Computed values

Mg3Ga [P-6m2], (11-20) surface, 7.9 Å film by r2SCAN → vacuum work function 3.57 eV
MoTaS2Se2 [P-6m2, #187] by rev-vdW-DF2 → density of states N(E) averaged over approximately EF ± 0.4 eV 0.465 states/eV per atom
Ta2Pd [P4/nmm, #129] by PBEsol → density of states N(E) averaged over approximately EF ± 0.4 eV 0.780 states/eV per atom
Sc3RhGaAl2SnGe [Pm, #6] by PBEsol → calculated VBM–CBM gap 0.00 eV
ordered GaP0.5As0.5, (0001) slab, about 13 Å thick, with indium in place of the outermost gallium by N12-SX → calculated VBM–CBM gap 0.00 eV
TaNiSi [P-62m, #189] by r2SCAN → density of states N(E) averaged over approximately EF ± 0.2 eV 0.692 states/eV per atom
V4MoCr3 [Pmmm], Co substituting for Cr (14-fold site), 1 in 12 by vdW-DF2 (remark: doubtful: it includes the strain energy of another functional's geometry) → substitutional energy -0.47 eV
Co6AgCu7 [Amm2, #38], Pt dopant on a Co site (PtCo) (site 3 of 6), x_Pt = 8.33% by r2SCAN → density of states N(E) averaged over approximately EF ± 0.4 eV 0.606 states/eV per atom, spin polarization near the Fermi level -50.77 %, total spin magnetic moment of the cell 20.69 μ_B, largest on-site spin moment 2.005 μ_B